## Nb7Sr3O14 in P-6, No. 174, spin-unpolarized
r²SCAN results
crystal density: 5.72 g/cm³
cohesive energy: 6.62 eV/atom
density of states at the Fermi level: 0.114 per eV per atom

## Pt3Cu4Be16Ge in P-43m
r²SCAN results
lowest zone-centre optical mode frequency: 100 cm^-1
maximum zone-center phonon frequency without the nonanalytic correction: 823 cm^-1

## Co2MoHfSi2 in Pmc2_1, No. 26, (102) face
r²SCAN results
remark: on the HfSi side of (102), next to Co, Hf, Mo and Si
energy of dissociatively adsorbed N2 with adjacent fragments, using the r²SCAN functional: -2.22 eV

## PrCo2Al in Pmma
r²SCAN results
remark: 4f moments left out; the magnetic order is undecided
net magnetic moment μ: 0.90 Bohr magnetons per atom